First-principles data

According to r2SCAN, W_Hf in baddeleyite-type HfO2 (net magnetization 2 μB (q = -2), 1 μB (q = -3), metastable geometry for q = -3) (remark: one charge is never the lowest (negative U); the same atoms are lower as another defect; one charge would lose its carrier to a band; such energies were too low in their lab check) has a vertical electron photoionization energy of the defect in charge state -3 of 1.01 eV.